Relaxed structures from a DFT study of O on Sb's site at the Sb core of the 90° Shockley partial in AlSb (F-43m)

They can include metastable forms and reference structures, such as a clean host or a free molecule. Learned potentials proposed many of the starting structures, and made any amorphous part.

The defect in the dipole's cell (Al288OSb287, charge +1), relaxed in r2SCAN:
576
Lattice="21.3824 -21.4636 0.0156 23.9224 21.4636 -0.0279 0 0 17.4789" pbc="T T T"
Sb 22.255 -18.337 0.032
Al 24.751 -17.425 0.028
Sb 17.07 -14.751 0.027
Sb 24.638 -14.75 0.014
Al 19.595 -13.851 0.023
Sb 11.959 -11.2 0.028
Sb 19.56 -11.17 0.014
Al 22.086 -10.277 0.007
Sb 22.124 -7.596 0.003
Al 9.376 -6.694 0.024
Al 17.091 -6.7 0.003
Sb 9.282 -4.004 0.027
Al 4.171 -3.136 0.027
O 34.736 -0.847 0.036
Al 1.226 0.455 0.041
Sb 38.615 3.09 0.044
Sb 15.629 3.27 -0.007
Al 41.125 4.036 0.017
Al 18.13 4.099 -0.008
Sb 33.343 6.598 0.03
Sb 25.695 6.708 -0.007
Sb 18.197 6.755 0.001
Al 35.874 7.548 0.014
Al 20.704 7.629 -0.007
Al 28.238 7.579 0.002
Sb 20.721 10.296 0.005
Sb 28.271 10.265 0.003
Al 30.81 11.141 0.02
Al 15.702 11.177 0.022
Al 23.229 11.19 -0.003
Sb 30.777 13.837 0.006
Sb 23.181 13.867 0.004
Al 18.15 14.738 0.025
Al 25.696 14.752 0.001
Sb 25.576 17.431 0
Al 20.503 18.333 0.027
Sb 39.414 -4.059 0.07
Al 34.606 -2.736 0.056
Sb 3.793 -0.463 0.092
Sb 41.515 -0.462 0.057
Al 38.943 0.419 0.122
Al 8.653 0.459 0.09
Al 33.337 3.886 0.073
Sb 15.657 13.845 0.07
Al 15.112 0.678 0.28
Al 12.722 0.672 1.444
Al 34.596 -0.004 1.745
Sb 13.317 -3.909 2.034
Sb 31.765 -0.565 2.023
Al 13.257 -6.623 2.127
Sb 28.529 -4.039 2.149
Al 31.049 -3.162 2.14
Al 26.522 0.451 2.088
Sb 11.94 3.179 2.068
Al 7.065 4.093 2.149
Al 9.476 7.653 2.121
Sb 18.495 -18.32 2.226
Al 21.003 -17.417 2.218
Sb 20.875 -14.744 2.204
Sb 28.367 -14.712 2.172
Al 15.758 -13.895 2.212
Al 23.384 -13.847 2.196
Sb 15.752 -11.19 2.198
Sb 23.347 -11.173 2.187
Sb 30.833 -11.157 2.158
Al 10.696 -10.266 2.218
Al 18.29 -10.282 2.202
Al 25.856 -10.267 2.183
Al 33.347 -10.316 2.165
Sb 33.32 -7.666 2.157
Sb 18.333 -7.591 2.202
Sb 25.892 -7.596 2.173
Sb 10.707 -7.546 2.206
Al 20.877 -6.7 2.19
Al 28.408 -6.71 2.162
Al 35.75 -6.642 2.211
Sb 5.489 -4.016 2.218
Sb 21.016 -4.017 2.192
Al 8.014 -3.07 2.249
Al 15.958 -3.084 2.161
Al 23.565 -3.11 2.172
Al 38.145 -3.103 2.232
Sb 37.495 -0.495 2.219
Sb 23.942 -0.445 2.152
Al 19.026 0.469 2.198
Al 42.781 0.475 2.198
Sb 34.661 2.78 2.155
Sb 4.61 3.118 2.196
Sb 19.296 3.137 2.179
Sb 26.855 3.118 2.153
Al 37.202 3.885 2.192
Al 21.815 4.038 2.174
Al 29.448 3.962 2.156
Al 14.389 4.165 2.155
Sb 37.146 6.604 2.191
Sb 21.927 6.712 2.178
Sb 29.52 6.656 2.174
Sb 14.449 6.805 2.18
Al 32.087 7.502 2.229
Al 16.96 7.64 2.184
Al 24.447 7.612 2.177
Sb 32.101 10.223 2.203
Sb 16.959 10.3 2.195
Sb 24.482 10.291 2.184
Al 19.463 11.182 2.187
Al 27.009 11.178 2.186
Sb 19.414 13.85 2.196
Sb 26.977 13.863 2.188
Al 21.911 14.751 2.19
Al 29.505 14.759 2.192
Sb 21.787 17.424 2.193
Al 24.28 18.326 2.183
Sb 23.933 21 2.19
Sb 35.646 -3.931 2.262
Sb 16.512 -0.45 2.258
Al 5.086 0.462 2.26
Sb 7.694 -0.392 2.416
Sb 12.772 -0.412 3.983
Al 30.347 0.379 4.139
Al 29.582 -10.312 4.35
Sb 14.506 -7.535 4.347
Sb 32.113 -4.235 4.328
Sb 24.804 -4.017 4.344
Al 27.336 -3.117 4.325
Al 12.143 -3.026 4.272
Sb 27.756 -0.462 4.25
Sb 41.51 -0.444 4.342
Al 38.923 0.458 4.293
Sb 30.73 3.032 4.337
Sb 15.563 3.134 4.317
Al 25.598 4.027 4.337
Al 10.741 4.137 4.282
Sb 10.723 6.79 4.296
Sb 22.257 -18.335 4.404
Al 24.752 -17.425 4.394
Sb 24.629 -14.756 4.382
Sb 17.077 -14.75 4.393
Al 19.602 -13.853 4.388
Al 27.125 -13.854 4.372
Sb 11.961 -11.216 4.395
Sb 19.571 -11.173 4.38
Sb 27.079 -11.19 4.365
Al 14.484 -10.251 4.373
Al 22.096 -10.279 4.373
Sb 29.58 -7.661 4.352
Sb 22.139 -7.6 4.365
Al 32.096 -6.861 4.357
Al 17.069 -6.666 4.383
Al 24.662 -6.693 4.356
Al 9.449 -6.579 4.395
Sb 17.169 -3.972 4.39
Sb 39.43 -4.048 4.379
Sb 9.473 -3.838 4.399
Al 4.144 -3.15 4.394
Al 19.761 -3.105 4.37
Sb 3.783 -0.474 4.393
Sb 20.146 -0.439 4.428
Al 1.245 0.461 4.384
Al 15.278 0.456 4.426
Al 22.722 0.462 4.36
Sb 23.049 3.129 4.353
Sb 38.578 3.123 4.385
Sb 8.247 3.253 4.36
Al 33.395 3.707 4.401
Al 18.066 4.036 4.358
Al 41.108 4.036 4.374
Sb 33.373 6.481 4.387
Sb 18.168 6.709 4.364
Sb 25.709 6.709 4.353
Al 35.876 7.527 4.378
Al 20.679 7.601 4.361
Al 28.254 7.589 4.351
Al 13.217 7.672 4.357
Sb 13.202 10.32 4.354
Sb 20.706 10.272 4.365
Sb 28.295 10.284 4.363
Al 15.7 11.209 4.356
Al 23.215 11.174 4.368
Al 30.837 11.183 4.374
Sb 15.65 13.879 4.354
Sb 23.171 13.851 4.372
Sb 30.838 13.898 4.369
Al 18.151 14.748 4.368
Al 25.683 14.74 4.37
Sb 25.556 17.417 4.368
Al 20.514 18.351 4.362
Al 34.508 -3.195 4.597
Al 8.797 0.663 4.673
Sb 34.08 -0.581 5.018
Al 11.182 0.663 5.816
Sb 31.473 -0.67 6.295
Sb 11.92 3.172 6.446
Sb 30.83 -11.174 6.534
Al 25.843 -10.284 6.548
Sb 25.867 -7.615 6.546
Al 20.891 -6.698 6.547
Al 28.381 -6.746 6.537
Sb 28.466 -4.082 6.527
Sb 21.032 -4.019 6.537
Sb 13.309 -3.902 6.54
Al 30.986 -3.281 6.501
Al 23.582 -3.111 6.526
Sb 23.981 -0.45 6.517
Al 26.543 0.46 6.454
Al 42.778 0.466 6.524
Sb 19.275 3.127 6.545
Sb 26.853 3.127 6.517
Al 21.806 4.026 6.533
Al 29.432 3.985 6.499
Al 14.411 4.066 6.508
Sb 14.435 6.73 6.523
Sb 21.921 6.704 6.544
Sb 29.516 6.672 6.532
Al 32.086 7.501 6.543
Al 9.479 7.634 6.497
Al 16.935 7.629 6.537
Al 24.446 7.599 6.538
Sb 32.101 10.222 6.548
Sb 16.942 10.297 6.539
Sb 24.478 10.279 6.55
Al 19.455 11.166 6.544
Al 27.006 11.162 6.548
Sb 19.411 13.831 6.539
Sb 21.781 17.429 6.546
Sb 23.957 21.011 6.545
Sb 18.467 -18.33 6.593
Al 20.983 -17.43 6.588
Sb 20.863 -14.754 6.578
Sb 28.362 -14.715 6.571
Al 23.376 -13.861 6.57
Al 15.798 -13.849 6.576
Sb 15.772 -11.158 6.556
Sb 23.335 -11.185 6.562
Al 10.697 -10.271 6.575
Al 18.308 -10.27 6.562
Al 33.338 -10.314 6.562
Sb 33.334 -7.669 6.563
Sb 10.706 -7.551 6.575
Sb 18.35 -7.587 6.552
Al 35.837 -6.819 6.615
Al 13.253 -6.62 6.551
Sb 5.464 -4.047 6.57
Al 38.226 -3.173 6.586
Al 7.983 -3.097 6.567
Al 15.924 -3.05 6.597
Sb 37.954 -0.497 6.554
Al 4.9 0.462 6.61
Al 18.848 0.469 6.604
Sb 4.601 3.13 6.568
Al 37.29 3.998 6.599
Al 7.071 4.092 6.575
Sb 37.198 6.685 6.57
Sb 26.966 13.846 6.552
Al 29.495 14.731 6.551
Al 21.904 14.753 6.551
Al 24.278 18.331 6.552
Sb 35.809 -4.18 6.674
Sb 7.408 -0.463 6.67
Sb 34.771 3.024 6.692
Sb 16.233 -0.375 6.762
Al 35.48 0.423 7.013
Sb 11.142 -0.444 8.345
Al 11.804 -3.058 8.636
Sb 27.778 -0.456 8.627
Al 30.381 0.435 8.555
Al 10.748 4.111 8.641
Al 27.118 -13.816 8.743
Sb 27.087 -11.155 8.736
Al 14.496 -10.274 8.745
Al 22.087 -10.277 8.745
Al 29.599 -10.281 8.719
Sb 14.538 -7.576 8.715
Sb 22.124 -7.596 8.74
Sb 29.619 -7.617 8.723
Al 32.131 -6.754 8.741
Al 17.093 -6.697 8.741
Al 24.649 -6.696 8.73
Sb 32.194 -4.084 8.732
Sb 39.47 -4.124 8.745
Sb 17.224 -4.015 8.733
Sb 24.784 -4.016 8.721
Al 19.794 -3.122 8.726
Al 27.317 -3.113 8.703
Sb 20.177 -0.458 8.717
Al 39.153 0.44 8.704
Al 22.722 0.464 8.684
Sb 8.302 3.128 8.732
Sb 23.044 3.13 8.717
Sb 30.714 3.093 8.686
Sb 15.631 3.272 8.73
Al 25.593 4.026 8.704
Al 18.128 4.112 8.726
Sb 25.701 6.704 8.723
Sb 10.712 6.76 8.678
Sb 18.189 6.772 8.729
Al 13.219 7.612 8.71
Al 20.701 7.632 8.728
Al 28.247 7.573 8.723
Sb 13.212 10.259 8.712
Sb 20.713 10.3 8.735
Sb 28.273 10.259 8.735
Al 30.818 11.119 8.744
Al 23.224 11.189 8.734
Sb 30.778 13.821 8.74
Sb 23.173 13.866 8.739
Al 18.176 14.683 8.738
Al 25.69 14.749 8.739
Sb 25.569 17.429 8.739
Al 20.54 18.314 8.749
Sb 22.246 -18.342 8.776
Al 24.743 -17.432 8.77
Sb 24.631 -14.757 8.755
Sb 17.071 -14.749 8.769
Al 19.597 -13.852 8.764
Sb 11.961 -11.193 8.77
Sb 19.562 -11.17 8.754
Al 9.374 -6.698 8.763
Sb 9.278 -4.007 8.767
Al 4.165 -3.14 8.767
Sb 3.788 -0.467 8.839
Sb 41.662 -0.47 8.75
Al 1.223 0.451 8.796
Al 8.645 0.452 8.829
Sb 38.594 3.083 8.787
Al 33.324 3.92 8.8
Al 41.111 4.035 8.764
Sb 33.339 6.621 8.765
Al 35.879 7.557 8.752
Al 15.716 11.133 8.752
Sb 15.686 13.785 8.789
Al 34.714 -3.283 8.915
Al 15.113 0.68 9.023
Sb 35.259 -0.691 9.478
Al 12.726 0.67 10.176
Sb 13.319 -3.906 10.772
Sb 37.865 -0.67 10.766
Sb 31.335 -0.512 10.829
Al 26.474 0.463 10.807
Sb 11.941 3.175 10.807
Sb 20.866 -14.753 10.947
Sb 28.36 -14.725 10.912
Al 23.377 -13.856 10.937
Sb 15.747 -11.195 10.939
Sb 23.337 -11.181 10.928
Sb 30.824 -11.182 10.899
Al 33.342 -10.36 10.909
Al 18.286 -10.287 10.941
Al 25.846 -10.277 10.923
Sb 33.33 -7.72 10.905
Sb 18.329 -7.595 10.941
Sb 25.873 -7.605 10.914
Sb 10.707 -7.545 10.946
Al 20.872 -6.704 10.926
Al 28.387 -6.724 10.902
Al 13.258 -6.621 10.868
Sb 21.006 -4.02 10.925
Sb 28.486 -4.049 10.892
Al 31.001 -3.189 10.908
Al 15.962 -3.08 10.898
Al 23.552 -3.112 10.9
Sb 23.91 -0.445 10.881
Al 19.04 0.471 10.93
Sb 4.605 3.111 10.936
Sb 19.298 3.143 10.911
Sb 26.845 3.123 10.89
Al 21.82 4.038 10.907
Al 29.431 3.983 10.893
Al 7.061 4.082 10.888
Al 14.39 4.162 10.893
Sb 37.134 6.596 10.937
Sb 21.926 6.715 10.914
Sb 29.512 6.67 10.913
Sb 14.45 6.801 10.92
Al 9.47 7.633 10.861
Al 16.962 7.635 10.929
Al 24.45 7.608 10.911
Sb 32.099 10.227 10.946
Sb 16.96 10.292 10.95
Sb 24.479 10.289 10.921
Al 19.465 11.171 10.93
Al 27.008 11.173 10.921
Sb 19.417 13.836 10.941
Sb 26.971 13.859 10.926
Al 21.911 14.744 10.935
Al 29.503 14.751 10.926
Sb 21.788 17.418 10.94
Al 24.279 18.322 10.93
Sb 18.481 -18.33 10.973
Al 20.994 -17.426 10.963
Al 15.75 -13.901 10.953
Al 10.696 -10.266 10.96
Al 35.825 -6.87 11.02
Sb 5.483 -4.022 10.958
Al 38.249 -3.309 10.954
Al 8.009 -3.074 10.989
Sb 16.525 -0.447 10.993
Al 5.075 0.455 11.01
Al 42.762 0.465 10.972
Al 37.185 3.875 10.962
Al 32.078 7.508 10.974
Sb 23.921 20.996 10.954
Sb 35.788 -4.231 11.122
Sb 34.538 3.024 11.058
Sb 7.685 -0.397 11.159
Al 33.781 0.451 11.356
Sb 12.776 -0.41 12.718
Al 30.074 0.456 12.944
Al 12.146 -3.023 13.01
Sb 27.572 -0.461 13.037
Al 10.742 4.13 13.02
Sb 10.721 6.781 13.038
Sb 22.256 -18.342 13.145
Al 24.75 -17.431 13.134
Sb 17.056 -14.774 13.135
Sb 24.623 -14.763 13.122
Al 19.585 -13.87 13.13
Al 27.12 -13.864 13.111
Sb 11.958 -11.219 13.139
Sb 19.558 -11.189 13.12
Sb 27.068 -11.202 13.105
Al 14.48 -10.255 13.116
Al 22.083 -10.291 13.114
Al 29.572 -10.332 13.087
Sb 29.558 -7.684 13.087
Sb 22.121 -7.612 13.105
Sb 14.505 -7.538 13.087
Al 32.077 -6.908 13.085
Al 17.067 -6.669 13.123
Al 24.641 -6.705 13.096
Al 9.449 -6.577 13.134
Sb 32.066 -4.284 13.068
Sb 17.169 -3.974 13.129
Sb 24.761 -4.03 13.084
Sb 9.475 -3.837 13.137
Al 4.139 -3.153 13.137
Al 19.761 -3.106 13.109
Al 27.283 -3.132 13.067
Sb 3.768 -0.478 13.146
Sb 41.421 -0.465 13.099
Al 38.798 0.426 13.117
Al 22.721 0.461 13.108
Sb 15.566 3.134 13.056
Sb 23.046 3.129 13.093
Sb 30.663 3.074 13.112
Sb 38.543 3.091 13.145
Sb 8.247 3.248 13.099
Al 18.071 4.034 13.097
Al 25.592 4.026 13.082
Al 41.089 4.009 13.121
Sb 18.17 6.707 13.11
Sb 25.707 6.709 13.094
Al 35.866 7.523 13.133
Al 20.682 7.601 13.104
Al 28.25 7.591 13.1
Al 13.217 7.655 13.101
Sb 13.205 10.3 13.102
Sb 20.704 10.274 13.116
Sb 28.292 10.285 13.104
Al 15.714 11.154 13.147
Al 23.215 11.173 13.11
Al 30.832 11.189 13.116
Sb 23.167 13.85 13.121
Sb 30.837 13.902 13.108
Al 18.169 14.702 13.138
Al 25.681 14.738 13.113
Sb 25.55 17.416 13.118
Al 20.525 18.338 13.121
Sb 39.464 -4.099 13.173
Sb 20.147 -0.44 13.168
Al 1.222 0.453 13.15
Al 15.285 0.456 13.16
Sb 33.332 6.559 13.196
Sb 15.68 13.808 13.205
Al 34.489 -3.331 13.277
Al 33.31 3.826 13.294
Al 8.8 0.659 13.409
Sb 33.954 -0.73 13.808
Al 11.186 0.663 14.551
Sb 31.31 -0.695 14.985
Al 30.915 -3.319 15.229
Sb 11.921 3.171 15.187
Al 14.413 4.063 15.249
Al 9.481 7.637 15.237
Sb 18.467 -18.34 15.331
Al 20.984 -17.437 15.325
Sb 20.857 -14.762 15.317
Sb 28.365 -14.713 15.31
Al 15.767 -13.888 15.318
Al 23.37 -13.867 15.309
Sb 15.755 -11.187 15.296
Sb 23.327 -11.193 15.302
Sb 30.832 -11.17 15.274
Al 10.696 -10.266 15.319
Al 18.293 -10.288 15.302
Al 25.835 -10.294 15.288
Al 33.342 -10.315 15.301
Sb 33.328 -7.667 15.297
Sb 18.34 -7.601 15.292
Sb 25.85 -7.628 15.284
Sb 10.707 -7.548 15.315
Al 28.361 -6.765 15.273
Al 20.881 -6.707 15.29
Al 13.254 -6.619 15.29
Sb 28.408 -4.106 15.26
Sb 5.467 -4.045 15.31
Sb 21.019 -4.027 15.282
Sb 13.312 -3.902 15.278
Al 38.212 -3.182 15.343
Al 7.987 -3.097 15.306
Al 15.926 -3.051 15.338
Al 23.567 -3.118 15.28
Sb 23.944 -0.454 15.291
Al 42.682 0.446 15.305
Al 4.909 0.464 15.347
Al 18.851 0.465 15.347
Al 26.488 0.469 15.275
Sb 4.606 3.131 15.306
Sb 19.276 3.123 15.286
Sb 26.826 3.132 15.279
Al 21.806 4.023 15.277
Al 29.398 3.997 15.289
Al 7.074 4.094 15.313
Sb 37.161 6.62 15.315
Sb 14.438 6.726 15.269
Sb 21.922 6.701 15.286
Sb 29.501 6.683 15.294
Al 16.942 7.611 15.296
Al 24.446 7.598 15.282
Al 32.057 7.55 15.336
Sb 16.954 10.275 15.324
Sb 24.479 10.278 15.291
Sb 32.089 10.257 15.308
Al 19.458 11.168 15.304
Al 27.006 11.162 15.291
Sb 19.412 13.837 15.326
Sb 26.968 13.846 15.293
Al 29.496 14.734 15.29
Al 21.904 14.756 15.305
Sb 21.774 17.435 15.315
Al 24.271 18.335 15.304
Sb 23.894 21.009 15.302
Al 35.799 -6.744 15.395
Sb 7.416 -0.462 15.411
Sb 37.793 -0.53 15.4
Al 37.222 3.911 15.368
Sb 35.749 -4.064 15.475
Sb 16.234 -0.376 15.5
Sb 34.719 2.824 15.502
Al 35.234 0.083 15.98
Sb 11.15 -0.443 17.084
Sb 32.232 -4.008 17.42
Al 11.809 -3.058 17.375
Sb 27.827 -0.465 17.39
Al 30.47 0.379 17.369
Sb 30.723 3.06 17.435
Al 10.752 4.117 17.38
Sb 10.715 6.768 17.419
Al 27.125 -13.805 17.481
Sb 27.1 -11.141 17.474
Al 14.493 -10.28 17.483
Al 29.612 -10.254 17.455
Sb 14.536 -7.58 17.453
Sb 29.639 -7.583 17.454
Al 24.65 -6.698 17.474
Al 32.152 -6.694 17.458
Sb 17.222 -4.018 17.475
Sb 24.785 -4.018 17.468
Al 19.792 -3.126 17.475
Al 27.318 -3.115 17.458
Sb 20.166 -0.462 17.471
Al 22.707 0.463 17.456
Sb 8.305 3.135 17.472
Sb 23.035 3.128 17.466
Al 25.58 4.031 17.466
Al 13.221 7.623 17.452
Sb 13.21 10.273 17.457
